crystal	system	method	remark	result
bare TiN(100)	N atom (in C6H18N3Sn; bonded to 2 C and Sn) of reacted Sn(NMe2)4 (split into C6H18N3Sn (on Ti) and C2H6N (on Ti)), coverage 0.86 per nm²	r2SCAN ΔSCF on r2SCAN+rVV10 geometries	not checked against measurements; other products may be lower	N 1s core-level shift excluding final-state screening (vs. N coordinated to 2 C and one Sn in Sn(NMe2)4 gas, adsorbate-free substrate work function added) -0.72 eV
bare Si(100), with buckled dimers (p(2×2))	N atom (bonded to H, N and C) of intact adsorbed benzotriazole, coverage 0.85 per nm²	r2SCAN ΔSCF on r2SCAN+rVV10 geometries	not checked against measurements	initial-state part of the N 1s shift (relative to N bonded to H, C and N in gaseous benzotriazole) 2.22 eV